First-principles data

bare GaN(10-10), C atom (bonded to 3 H and N; one of 2 alike) of intact adsorbed HNMe2, coverage 1.01 per nm² by PBEsol ΔSCF on r²SCAN+rVV10 geometries (remark: its lab check passed, but had no case like this) → core-level C 1s binding energy (from the vacuum level of the adsorbate-free surface, calibrated to one measured line) 291.40 eV
MgO(111), hydroxylated, bridging OH at 13.1 per nm², etch step *Mg + *OH + HF(g) → *Mg-F + H2O(g) (HF turning OH into H2O), 0.91 nm² slab model by r²SCAN+rVV10 → highest occupied level of the slab (before the step, relative to vacuum) -3.82 eV, lowest unoccupied level of the slab (before the step, relative to vacuum) -0.59 eV, highest occupied level of the slab (after the step, with any gaseous product gone, relative to vacuum) -4.11 eV, lowest unoccupied level of the slab (after the step, with any gaseous product gone, relative to vacuum) -0.82 eV
reaction AlCpI2* → AlCpI* + I* on Al-terminated D023-ZrAl3(110) by harmonic transition-state theory on rev-vdW-DF2 (remark: this method missed its lab check on barriers) → log10 of the forward rate constant in s⁻¹ (200 °C) 11.7, log10 of the forward rate constant in s⁻¹ (300 °C) 11.8, log10 of the forward rate constant in s⁻¹ (400 °C) 11.9, log10 of the backward rate constant in s⁻¹ (300 °C, per site at unit coverages) 8.9, log10 of the reaction probability per collision from the gas (300 °C) 0.0
indium gallium zinc oxide (InGaZnO4) (space group P2/m), Hf–O complex (Hf_In–O_i), cation-ordered structure, In site coordinated by 6 O, average distance 2.19 Å, total magnetic moment 0 μB for q = +1 and 1 μB for q = 0, metastable configuration for q = +1 by HISS (remark: a lower electronic state was found; one charge is never the lowest (negative U); from an extrapolated curve; such values missed their lab check) → relaxation energy (charge 0, from the geometry of charge +1) 3.68 eV, Huang Rhys factor (charge 0, from the geometry of charge +1) 100
clean (100) facet of TiN, ordered monolayer of the sulfonic acid C10H5F17O3S (R-SO3H → RSO3* + ½ H2, R = 1H,1H,2H,2H-perfluorodecyl), molecules packed at 3.2 per nm², 2 to a cell by rev-vdW-DF2 (remark: this kind of calculation missed its lab check; such tilts were far too large) → mean tilt of the tails from the surface normal 37 degrees
Os (space group P63/mmc), Li migration by the vacancy mechanism, on Os's site, paired with a vacancy of Os by PBEsol on r²SCAN geometries (remark: the same calculation in r2SCAN missed its lab check on differences between solutes) → activation energy of diffusion with equilibrium vacancies 6.07 eV, activation energy of diffusion at a fixed vacancy concentration 2.59 eV
bare Ge(001)-2×1 surface, reaction In (second layer) + Ge (top layer) → In (top layer) + Ge (second layer) (direct exchange between the top two layers; the two bonded atoms swap places directly, with no adatom or vacancy to help), lateral cell area of 2.56 nm² by rev-vdW-DF2//r²SCAN+rVV10 (remark: not checked against measurements; the reference surface relaxed to a lower form) → activation barrier 0.48 eV
isolated neutral Hf–Hg diatomic system, minimum-energy electronic state among those found by scalar-relativistic r²SCAN → highest occupied orbital energy (1 Å apart) -4.12 eV, highest occupied orbital energy (1.1 Å apart) -4.41 eV, highest occupied orbital energy (1.2 Å apart) -4.65 eV, highest occupied orbital energy (1.3 Å apart) -4.81 eV, highest occupied orbital energy (1.4 Å apart) -4.60 eV, highest occupied orbital energy (1.5 Å apart) -4.31 eV
*CHCHCCH → *C2H2 + *CHC on the Al-terminated (100) facet of NiAl by harmonic transition-state theory on rev-vdW-DF2 (remark: this method missed its lab check on barriers) → log10 of the forward rate constant in s⁻¹ (200 °C) -3.6, log10 of the forward rate constant in s⁻¹ (300 °C) -0.6, log10 of the forward rate constant in s⁻¹ (400 °C) 1.5, log10 of the backward rate constant in s⁻¹ (300 °C, per site at unit coverages) 0.0
Rh_i in amorphous GeO2, averaged over cells with only the lowest-energy site of each counted by HSE06 on r²SCAN geometries (remark: not checked against measurements; a learned potential made the glass) → transition level above valence band (+3/+2) 0.88 eV, transition level above valence band (+2/+1) 2.35 eV, transition level above valence band (+1/0) 3.45 eV, transition level above valence band (0/-1) 4.61 eV
interstitial O near the interface of SiO2 on the polar faces of 4H-SiC (model 3), 2.8 Å into the amorphous SiO2 from interface 1, the Si face, (0001), of 4H-SiC against SiO2, bonded to 2 Si at charge 0, bonded to 2 Si at charge -2 by HISS (remark: one site in one model; the defect moves or rebonds away from this site; the same calculation in HSE06 missed its lab check) → transition level above valence band of 4H-SiC (0/-1) 1.65 eV
ScAl7N8 (space group Cm), vanadium (V, which isn't a vacancy) on Al's site, an ordered alloy, on the 2a site with 4 N neighbours at a mean 1.91 Å by r²SCAN with HSE06 band edges (remark: less sure for a partly filled d or f shell; the host's gap may be too narrow; this method missed its lab check) → transition level above valence band (+2/+1) 1.82 eV, transition level below conduction band (+2/+1) 3.53 eV, transition level above valence band (+1/0) 2.76 eV, transition level below conduction band (+1/0) 2.59 eV, transition level above valence band (0/-1) 4.34 eV, transition level below conduction band (0/-1) 1.01 eV
F-exchanged Si(100)-(2×1):Br (one Br per dimer atom) with 6.8 Br per nm² converted to F, A = 1.18 nm² per surface cell by r²SCAN+rVV10 (remark: this method missed its lab check on level shifts) → highest occupied level of the slab's upper half (relative to vacuum) -6.71 eV, lowest unoccupied level of the slab's upper half (relative to vacuum) -5.48 eV
SiMe2(NMe2)2 adsorbed on hydroxylated wurtzite ZnO(0001), with 5.6 bridging OH per nm², coverage 0.92 × 10¹⁴ cm⁻², molecular state by r²SCAN+rVV10 (remark: the slab has an unscreened polarization field; a bond of the surface opens) → net Bader charge on the adsorbate 0.19 e, vacuum level shift on adsorption 0.95 eV
solid Cr(C11H14)(CO)3 (C11H14 has SMILES CC1Cc2ccccc2C1C), crystalline molecular solid of P212121 symmetry, 4 formula units per primitive unit cell by r²SCAN+rVV10//rev-vdW-DF2 (remark: the same calculation in rev-vdW-DF2 missed its lab check on differences between like compounds) → static sublimation energy (no vibrations) 119.1 kJ/mol, sublimation enthalpy at 298 K 113.3 kJ/mol
α-cristobalite SiO2(101) surface with a single-silanol density of 4.9 nm⁻², reaction O-VO(OiPr)2* + H2O + H2O → O-VO(OH)(OiPr)* + iPrOH + H2O (co-reactant's ligand exchange; following O-H* + VO(OiPr)3 → O-VO(OiPr)2* + iPrOH; the grafted V is bonded to one O of the surface), lateral cell area of 1.63 nm² by r²SCAN+rVV10 → Bader charge of the reacting V atom at the transition state 2.29 e
bare Cu(100) surface, C atom (in C5H5; bonded to H and 2 C, and to 2 Cu of the surface) of reacted MgCp2 (split into C5H5Mg (on Cu) and C5H5 (on Cu)), 0.99 nm⁻² coverage by RPBE ΔSCF on r²SCAN+rVV10 geometries (remark: not checked against measurements; other products may be lower) → core-level C 1s binding-energy shift (relative to C bonded to H, 2 C and Mg in gaseous MgCp2, after adding the adsorbate-free surface's work function) -1.24 eV
PH3(ads) on clean Nb(110), coverage 0.81 × 10¹⁴ cm⁻², molecular state by vdW-DF2 (remark: the same calculation in r2SCAN+rVV10 missed its lab check; partly dissociated, with a bond stretched by over 18%; at best metastable, as a reacted form is lower in r2SCAN+rVV10) → adsorption energy (negative if bound) -0.85 eV
BH3 on the (211) surface of iridium precovered with 12.8 fluorine atoms per nm², lateral cell area: 1.09 nm² by r²SCAN+rVV10//rev-vdW-DF2 (remark: the same calculation in rev-vdW-DF2 missed its lab check on clean surfaces; the layer rearranges into a higher form than its reference, and a lower one may exist; an adsorbed state may be short-lived) → change in adsorption energy from the clean surface (positive if weaker) 0.57 eV
aluminium nitride (AlN), Sc–H complex (Sc_Al–H_i), charge state +1 by DFT (r2SCAN) (remark: such values missed their lab check, which had only other elements) → initial-state Al 2p binding-energy shift from the perfect crystal (mean over 3 atoms 2.1 Å from the defect's centre) 0.88 eV, initial-state Al 2p binding-energy shift from the perfect crystal (mean over 3 atoms 3.9 Å from the defect's centre) 0.49 eV
tetragonal P42/nmc Hf0.5Zr0.5O2 with N occupying 3.12% of anion sites and compensating V_O on 1.56% of O sites, in-plane cell vectors of the polar phase's (111) plane scaled by +2% biaxial strain, own orientation of lowest energy, one special quasi-random Hf16Zr16O61N2 cell by DFT (LDA) (remark: the same calculation in r2SCAN+rVV10 missed its lab check; the tetragonal cell is distorted, and is tetragonal only on average) → energy relative to the polar Pca21 film 2.1 meV per formula unit
amorphous gallium-zinc oxide (1:2 Ga:Zn), Ga atom (with a share of the trapped electrons; neighbours O at 1.83, 1.91 and 1.91 Å; nearest metal Ga at 2.52 Å; 1.5 Å from the defect) at an O vacancy with one H 2.8 Å away (charge -1; as H on metal; the missing O was bonded to 3 Ga; the metals nearest to the vacant site are Ga at 1.5 Å, Ga at 1.6 Å, Ga at 2.5 Å, Zn at 3.3 Å and Zn at 3.7 Å) by LAK on r²SCAN geometries (remark: such values missed their lab check; a learned potential made the glass; metals trap two of the electrons, and in HSE06 such forms are almost never as stable as charge +1) → quadrupole coupling C_Q of ⁷¹Ga -26.7 MHz, field-gradient asymmetry η 0.71
CrF3(01-12) surface at its five-coordinated site, reaction Cr* + 3 F* + H(Me2amd)(g) → Cr vacancy + CrF2(Me2amd)(g) + HF(g) (Me2amd = N,N'-dimethylacetamidinate) at a top Cr atom (originally bonded to 5 F), A = 1.27 nm² per surface cell by r²SCAN+rVV10 (remark: this method missed its lab check on which materials etch; includes a rearrangement of the surface) → overall reaction energy per atom removed 5.91 eV
fluorinated m-ZrO2(-111) with 18.0 F/nm², reaction Zr* + 4 F* + THF(g) → Zr vacancy + ZrF4(THF)(g) at a top Zr atom (originally bonded to 6 F; already out on the surface, 6.4 Å from its lattice site), for a reconstructed variant of the surface, lateral cell area 1.33 nm² by HSE06-D3(BJ)//r²SCAN+rVV10 (remark: not checked against measurements; the surface has many rebuilt forms, and lower ones may exist; the surface is metastable, as it has a lower form) → overall reaction energy per atom removed 1.53 eV
indium monophosphide (InP), Mg–P complex (Mg_In–P_In), charge 0, spin 1/2, about C1 symmetry, nucleus: In with 4 P at 2.54 to 2.61 Å, 6.46 Å from the atom with the most spin by DD-PBE0 on HSE06 geometries → net spin on the atom (in its Voronoi cell) 0.020 electrons
gas-phase oxidative addition Ru(Me-amd)2(CO) + CH3CH2I → Ru(Me-amd)2(C2H5)I(CO), Me-amd: N,N'-dimethylacetamidinate by ωB97X-D3(BJ) (remark: the path may end in a higher isomer of the product) → C-I distance (broken bond, in the product) 4.48 Å, C-I Mayer bond order (broken bond, in the product) 0.00, Ru-C distance (new bond in the product) 2.17 Å, Ru-C Mayer bond order (new bond in the product) 0.95, Ru-I distance (new bond in the product) 2.69 Å, Ru-I Mayer bond order (new bond in the product) 0.98
argutite (germanium(IV) oxide), Zn-for-Ge substitution (Zn_Ge), spin magnetic moments of 2 and 1 μB in charge states 0 and -1, respectively, metastable in charge state 0 by DD-r²SCAN + one-dimensional multiphonon theory with HSE06 coupling (remark: a lower electronic state was found; a real capture probably passes through an excited state; from an extrapolated curve; near or past the s-wave limit, so it only shows fast capture; such values missed their lab check badly, and real capture can be far faster) → direct multiphonon capture cross-section at 300 K (hole capture at charge -1) 1.1e-12 cm²
reaction Al(N(CH3)2)(hfac)* → Al(hfac)* + N(CH3)2* on Al/Cu-terminated θ-CuAl2(101), hfac: hexafluoroacetylacetonate by rev-vdW-DF2 (remark: this method missed its lab check) → activation barrier from the adsorbed reactant 1.06 eV
titanium monoaluminide (TiAl) (space group P4/mmm), cleavage along the (100) plane, L1_0 structure, cleaved at an interlayer spacing of 1.99 Å, mixed Ti-Al termination on both surfaces by DFT (r2SCAN) (remark: r2SCAN probably overstates the clean faces' magnetism) → rigid separation energy (at a rigid opening of 0.15 Å) 0.082 J/m², rigid separation energy (at a rigid opening of 0.3 Å) 0.290 J/m², rigid separation energy (at a rigid opening of 0.45 Å) 0.553 J/m², rigid separation energy (at a rigid opening of 0.6 Å) 0.869 J/m², rigid separation energy (at a rigid opening of 0.71 Å) 1.115 J/m², rigid separation energy (at a rigid opening of 0.8 Å) 1.323 J/m²
gaseous SiF3Cl, name: chlorotrifluorosilane by binary-encounter-Bethe (BEB) theory on G0W0 levels//ωB97X-D3(BJ) (remark: not checked against measurements) → electron energy at the peak of the ionization cross section 98 eV
atomic Ir adsorbed on Al/Ir-terminated IrAl(110) precovered with 6.8 Al(CH3) per nm², lateral cell area: 1.02 nm² by RPBE//rev-vdW-DF2 (remark: the same calculation in rev-vdW-DF2 missed its lab check on clean surfaces; the layer rearranges into a higher form than its reference, and a lower one may exist) → formation energy (against Ir(s)) -0.22 eV, change in adsorption energy from the clean surface (positive if weaker) -1.75 eV
tetragonal barium metatitanate (space group P4mm), Br-for-O substitution (Br_O), site 1b, first coordination shell 2 × Ti, average site–Ti distance 2.05 Å by DFT (r2SCAN) (remark: the perfect host is probably unstable at 0 K) → distance from the Br atom to its nearest neighbour, Ti (charge +1) 2.42 Å, displacement of the Br atom from the lattice site (charge +1) 0.06 Å